First-principles data

Q: What does hybrid DFT (HSE06) give for O-site F paired with O-site S in monoclinic HfO₂ (most stable configuration of each charge state) (remark: the pair may not be bound; not checked against measurements)?
A: The E(3+/+) - E_VBM is 1.84 eV, the d(E_T − E_V)/dp, +3/+1 level is -15 meV/GPa and the pressure coefficient of the energy separation from the (+3/+1) level up to the CBM is 15 meV/GPa.

Q: What does r2SCAN with HSE06 band edges give for interstitial O in Zn4SeS3 (P-43m) (an ordered alloy) (remark: a lower state may be missing; the host's gap may be too narrow)?
A: The E(+/0) - E_VBM is 0.39 eV, the E_CBM - E(+/0) is 2.64 eV, the E(0/2-) - E_VBM is 1.78 eV and the E_CBM - E(0/2-) is 1.25 eV.

Q: What does G0W0 from r2SCAN + r2SCAN relaxation energies give for Ta-site Mn in LiNbO3-type TaLiO₃ (remark: less sure for a partly filled d or f shell; a charge may not be stable; the host's gap is unsure; a doubtful quasiparticle; not converged with the cell's size; not checked against measurements)?
A: The E(2+/+) - E_VBM is 0.99 eV.

Q: What does G0W0 from r2SCAN + r2SCAN relaxation energies give for Pd on Zn's site in Zn2SnO4 (P4122) (on the 4a site with 6 O neighbours at a mean 2.13 Å) (remark: less sure for a partly filled d or f shell; the host's gap may be too narrow; not converged with the cell's size; not checked against measurements)?
A: The E(2+/+) - E_VBM is 1.91 eV.